Simulation summary

1. rhombohedral CuFeO3 (R-3, #148), (0001) slab, slab thickness = 4.5 Å: hybrid DFT (HSE06) (remark: not the ground state; doubtful: it includes the strain energy of another functional's geometry) surface formation energy 0.42 J/m²
2. rhombohedral ZnHf2C (R-3m, #166), (11-20) slab, slab thickness = 4.9 Å: SG4 (remark: doubtful: it includes the strain energy of another functional's geometry) surface formation energy 2.57 J/m²
3. CaNi4Sb2 (I4/mcm), (101) surface, 13.5 Å film: SevenNet-l3i5 (machine-learned potential) surface formation energy 0.96 J/m²
4. BaAg2Bi2 (P4/nmm), (100) surface, 7.4 Å film: DFT (r2SCAN) surface formation energy 0.55 J/m²
5. rhombohedral Mo3N2 (R-3c, #167), (10-11) slab, slab thickness = 6.2 Å: r2SCAN+SOC (remark: doubtful: it includes the strain energy of another functional's geometry) surface formation energy 2.12 J/m²
6. tetragonal Zn2SiO4 (I-42m, #121), (101) slab, slab thickness = 12.1 Å: MACE-MPA-0 (machine-learned potential) surface formation energy 0.64 J/m²
7. monoclinic Al2Ga5Zn4 (C2/m, #12), (001) slab, slab thickness = 12.1 Å: N12 (remark: doubtful: it includes the strain energy of another functional's geometry) surface formation energy 0.88 J/m²
8. monoclinic Sc8C2O (C2/m, #12), (110) slab, slab thickness = 11.2 Å: DFT (PBEsol) surface formation energy 1.50 J/m²
9. hexagonal SrAs2O6 (P63/mcm, #193), (10-11) slab, slab thickness = 7.9 Å: DFT (r2SCAN) surface formation energy 0.80 J/m²
10. rhombohedral ordered InP0.25As0.75 (R-3m, #166), (11-20) slab, slab thickness = 5.9 Å: DFT (LDA) (remark: doubtful: it includes the strain energy of another functional's geometry) surface formation energy 0.85 J/m²
11. tetragonal TaCaGe (P4/nmm, #129), (101) slab, slab thickness = 3.6 Å: r2SCAN+SOC (remark: doubtful: it includes the strain energy of another functional's geometry) surface formation energy 1.67 J/m²
12. tetragonal GaCoMo (I4mm, #107), (110) slab, slab thickness = 13.7 Å: DFT (PBEsol) surface formation energy 2.28 J/m²
13. tetragonal AlPd3 (I4/mcm, #140), (101) slab, slab thickness = 8.9 Å: hybrid DFT (HSE06) (remark: doubtful: it includes the strain energy of another functional's geometry) surface formation energy 1.42 J/m²
14. tetragonal CuAuZr (I4mm, #107), (100) slab, slab thickness = 5.1 Å: MACE-MPA-0 (machine-learned potential) surface formation energy 1.59 J/m²
15. orthorhombic CuPd2Pt (Cmcm, #63), (001) slab, slab thickness = 7.6 Å: hybrid DFT (HSE06) (remark: doubtful: it includes the strain energy of another functional's geometry) surface formation energy 1.58 J/m²
16. tetragonal MnKCl3 (P4/mbm, #127), (100) slab, slab thickness = 3.4 Å: BEEF-vdW (remark: not the ground state; doubtful: it includes the strain energy of another functional's geometry) surface formation energy 0.25 J/m²